With r²SCAN, we obtain for the (111) Hf2IrCu surface (Fm-3m, cubic) a work function of 3.54 eV.
With HSE, we obtain for Sr2TmRuO6 (P21/c, monoclinic) (remark: 4f levels left out) a theoretical band gap of 2.33 eV.